Calculated properties

RhOF (#216)
functional: DFT (r2SCAN)
formation energy: -1.2 eV/atom

Ti2CN (#194)
functional: DFT (r2SCAN)
formation energy: -1.4 eV/atom

KPdBr4F (#124)
functional: r2SCAN+rVV10
formation energy: -0.9 eV/atom

CaPdZn4 (#187)
functional: DFT-PBEsol
formation energy: -0.4 eV/atom

DyCuW2O8 (#2)
functional: DFT (r2SCAN)
formation energy: -2.5 eV/atom

ZrSb (#198)
functional: r2SCAN+rVV10
formation energy: -0.8 eV/atom

Zr3Mo3GeP2 (P-62m)
functional: DFT (r2SCAN)
formation energy: -0.9 eV/atom

Cs2HfSe3 (#63)
functional: r2SCAN+rVV10
formation energy: -1.6 eV/atom

Ga (#74)
functional: DFT (r2SCAN)
formation energy: 0.1 eV/atom

Ca(SCN)Cl (#62)
functional: r2SCAN+rVV10
formation energy: -1.2 eV/atom

IrICl2 (Cmcm)
functional: r2SCAN+rVV10
formation energy: -0.5 eV/atom

Li2SrNb2O7 (#139)
functional: DFT (r2SCAN)
formation energy: -2.9 eV/atom

LaHgI5 (#12)
functional: HSE06+D3
formation energy: -1.1 eV/atom

La2ZnO2I4 (P-4m2)
functional: r2SCAN+D4
formation energy: -2.3 eV/atom

BaAu3Ge (#99)
functional: DFT (r2SCAN)
formation energy: -0.6 eV/atom

ZrNiB2 (#62)
functional: DFT (r2SCAN)
formation energy: -0.8 eV/atom

Mg2Cd (#63)
functional: DFT (r2SCAN)
formation energy: -0.1 eV/atom

NaMg2CdIn2 (P4/mmm)
functional: DFT (r2SCAN)
formation energy: -0.2 eV/atom

ZnIn2SnN4 (Pc)
functional: DFT (r2SCAN)
formation energy: -0.1 eV/atom

Na2BaWO5 (Imm2)
functional: DFT (r2SCAN)
formation energy: -2.5 eV/atom

PdBr2 (#14)
functional: rev-vdW-DF2
formation energy: -0.3 eV/atom
lab value: formation enthalpy -104.2 kJ/mol, or -0.36 eV/atom (298 K)

LaOsPO (#129)
functional: DFT (r2SCAN)
formation energy: -2.1 eV/atom

Re7Tc2 (R-3m)
functional: DFT (r2SCAN)
formation energy: 0.0 eV/atom

PbMgSe2 (#31)
functional: DFT (LDA)
formation energy: -0.9 eV/atom